Computed values

Mg2ZnO3 [C2/m] was studied in vdW-DF-C09, where its computed smallest direct gap equals 3.499 eV.